First-principles data

- Mg4TaNbN6 in Cm, +1.6% equibiaxial strain in (100): r2SCAN softest optical mode frequency at q = 0 (negative if unstable) 153.0 cm^-1, mean electronic dielectric constant ε∞ 5.060, zero-frequency electronic refractive index (directional average) 2.249
- SrSbS2Cl in C2/m: WC (remark: doubtful: it includes the strain energy of another functional's geometry) heat of formation -1.29 eV atom⁻¹
- Zr3S4Te2 in P-3m1, -1% equibiaxial strain in (0001): r2SCAN+rVV10 density of states within about 0.2 eV of the Fermi energy 0.227 states/eV per atom, strain energy per atom 2.244 meV/atom, direction-averaged in-plane stress σip (positive for tension) -1.422 GPa
- Ti2SiN in R-3m: PBEsol bulk modulus 183 GPa